Simulation summary

formula	space group	system	method	remark	formation enthalpy [eV/atom]	measured
InGa5Te6	Cm	-	r2SCAN+D3(BJ)	-	-0.41	-
SrHfSi3O9	P-6c2	-	SevenNet-0 (machine-learned potential)	-	-3.10	-
BiSbAsPO10	P1	-	MACE-MPA-0 (machine-learned potential)	-	-1.52	-
In2Ga5P7	R3m	-	PET-OMat-S (machine-learned potential)	-	-0.34	-
β-GaSe	P6_3/mmc	isolated sheet, 1 layer	r2SCAN+D3(BJ)	-	-0.64	-
Cd2HgSeTe2	P3m1	-	LDA	doubtful: it includes the strain energy of another functional's geometry	-0.32	-
CoPdSi2	P2_1	-	LDA	doubtful: it includes the strain energy of another functional's geometry	-0.53	-
TaVCN	Cm	-	r²SCAN	-	-0.75	-
In3Ga2P3As2	Cm	-	PBE+D3(BJ)	doubtful: it includes the strain energy of another functional's geometry	-0.24	-
Fe2PCl	P4mm	isolated sheet, 1 layer	r2SCAN+rVV10	doubtful	0.21	-
Mg2SnSiN4	I-4	-	PET-MAD-S 1.6+D3(BJ) (machine-learned potential)	-	-0.97	-
MoTe4Br	P-1	isolated sheet, 1 layer	r²SCAN	doubtful: it includes the strain energy of another functional's geometry	-0.30	-
Co3Ag3Cu3InPd2	P3m1	-	GGA-PBE	doubtful: it includes the strain energy of another functional's geometry	0.24	-
PbSnBr4	C2/m	-	WC	doubtful: it includes the strain energy of another functional's geometry	-1.01	-
ordered Si0.5Ge0.5O2	C222_1	-	r²SCAN	-	-2.37	-
CuGaOS	P3m1	-	GGA-PBEsol	-	-0.74	-
PbCdTe2	R-3m	-	optB86b-vdW	doubtful: it includes the strain energy of another functional's geometry	-0.32	-
Hf2TiZr3N4	Cm	-	PET-OMat-S (machine-learned potential)	-	-1.43	-
YScGa4N6	Cm	-	AM05	doubtful: it includes the strain energy of another functional's geometry	-1.00	-
PdPt3Ge2Si2	Pm	-	PET-MAD-S 1.6 (machine-learned potential)	-	-0.56	-
Hf2Ta3Nb3C8	Cm	-	PET-OMat-S (machine-learned potential)	-	-0.71	-
VN	F-43m	-	LDA	-	-1.18	VN (Fm-3m): formation enthalpy -1.126 eV/atom (298 K)
SnPbGeSiO8	P2	-	GGA-PBEsol	-	-1.69	-
TaTiHf4Nb2Si8	Cmmm	-	PET-OMAD-S (machine-learned potential)	-	-0.47	-
ordered Mg0.6Zn0.4O	C2/m	-	GGA-PBEsol	-	-2.25	-
InGaAl2O6	Cm	-	AM05	-	-2.27	-
ZnIn2TeSe3	Cm	-	r²SCAN	-	-0.68	-
MgCdZn2O4	Amm2	-	PBE+D3(BJ)	-	-1.59	-
HfNiSi2	Pmn21	-	optB88-vdW	doubtful: it includes the strain energy of another functional's geometry	-0.46	-
AgPbSn	Fmmm	-	GGA-PBEsol	-	-0.01	-
TiV2WO10	Pmn2_1	-	GGA-PBE	-	-2.34	-
ordered CdSe0.25S0.75	Pm-3m	-	MACE-MPA-0 (machine-learned potential)	-	-0.50	-